Calculated properties

PBEsol gives Y5InN6 in P2/m a hole mass (harmonic mean over directions) of 0.394 m_e.
r²SCAN gives Cs2NaLi2Br5 in P1 (+3% uniaxial strain along [100], other dimensions held) a hole mass (harmonic mean over directions) of 2.014 m_e.
PBEsol predicts that Al3BN4 in Imm2 has a hole mass (harmonic mean over directions) of 1.040 m_e.
r2SCAN+D3(BJ) predicts that AgSbS16F6 in C2/c (at 1 GPa) (remark: doubtful) has a hole mass (harmonic mean over directions) of 2.695 m_e.